Simulation summary

Task: estimate the r2SCAN-D4//PBE0-D3(BJ) result for the gas-phase reaction [LiF]2 → 2 LiF.
Answer: Δ_dissH(298 K) 254.1 kJ/mol

Task: estimate the CCSD(T)//PBE0-D3(BJ) result for the gas-phase reaction [AlH2(NMe2)]2 → 2 AlH2(NMe2) (remark: not checked against measurements).
Answer: Δ_dissH(298 K) 229.3 kJ/mol

Task: estimate the PBE0-D3(BJ) result for the gas-phase reaction [BMe2(OiPr)]2 → 2 BMe2(OiPr) (remark: not checked against measurements; the dimer is a loose pair).
Answer: Δ_dissH(298 K) 17.7 kJ/mol and ΔrS(298 K, 1 bar) 180 J/(mol K)

Task: estimate the r2SCAN-D4//PBE0-D3(BJ) result for the gas-phase reaction Al3H3(CH3)6 → 3 AlH(CH3)2 (remark: not checked against measurements).
Answer: enthalpy change of dissociation at 298 K 258.8 kJ/mol

Task: estimate the PBE0-D3(BJ) result for the gas-phase reaction [Ti(CF3)4]2 → 2 Ti(CF3)4 (remark: not checked against measurements; the functionals disagree widely; a species has a lower, rearranged form).
Answer: Δ_dissH(298 K) 132.5 kJ/mol and ΔrS(298 K, 1 bar) 349 J/(mol K)

Task: estimate the CCSD(T)//PBE0-D3(BJ) result for the gas-phase reaction [ZrF4]2 → 2 ZrF4 (remark: not checked against measurements).
Answer: Δ_dissH(298 K) 104.5 kJ/mol

Task: estimate the r2SCAN-D4//PBE0-D3(BJ) result for the gas-phase reaction [Sc(NEtMe)3]2 → 2 Sc(NEtMe)3 (remark: not checked against measurements).
Answer: Δ_dissH(298 K) 236.2 kJ/mol

Q: What does CCSD(T)//PBE0-D3(BJ) give for the gas-phase reaction [In(OiPr)]2 → 2 In(OiPr) (remark: not checked against measurements)?
A: The Δ_dissH(298 K) is 159.5 kJ/mol.

Q: What does ωB97M(2)//PBE0-D3(BJ) give for the gas-phase reaction [AlH2(OiPr)]2 → 2 AlH2(OiPr) (remark: not checked against measurements)?
A: The Δ_dissH(298 K) is 248.7 kJ/mol.

Q: What does ωB97M-V//PBE0-D3(BJ) give for the gas-phase reaction [Li(OtBu)]2 → 2 Li(OtBu) (remark: not checked against measurements)?
A: The Δ_dissH(298 K) is 236.3 kJ/mol, the ΔG_rxn at 298 K and 1 bar is 194 kJ/mol, the ΔG_rxn at 500 K and 1 bar is 162 kJ/mol and the ΔG_rxn at 700 K and 1 bar is 130 kJ/mol.

Task: estimate the r2SCAN-D4//PBE0-D3(BJ) result for the gas-phase reaction [Y(OiPr)3]2 → 2 Y(OiPr)3 (remark: not checked against measurements).
Answer: Δ_dissH(298 K) 279.5 kJ/mol

Task: estimate the PBE0-D3(BJ) result for the gas-phase reaction [Sn(OH)4]2 → 2 Sn(OH)4 (remark: not checked against measurements).
Answer: Δ_dissH(298 K) 117.8 kJ/mol and ΔrS(298 K, 1 bar) 211 J/(mol K)